Computed values

Calculations on the gas-phase abstraction Ru(cymene)(chd) + OH → Ru(cyclo[CH2CHCHCHCHCH])(cymene) + H2O (chd: 1,3-cyclohexadiene, cymene: p-cymene) with PBE0-D3(BJ)//ωB97X-D3(BJ) (remark: the same calculation in ωB97M-V missed its lab check on activation energies) yield a ΔH‡(298 K) relative to separated reactants on the doublet surface of -19.1 kJ/mol.
Calculations on the gas-phase ligand exchange via proton transfer Ti(CH3)Cl3 + HN(CH3)2 → Ti(N(CH3)2)(CH3)Cl2 + HCl with PBE0-D3(BJ)//ωB97X-D3(BJ) (remark: the same calculation in ωB97M-V missed its lab check on activation energies; the saddle lies below the separated products) yield an enthalpic barrier at 298 K from infinitely separated reactants along the singlet reaction path of 40.5 kJ/mol.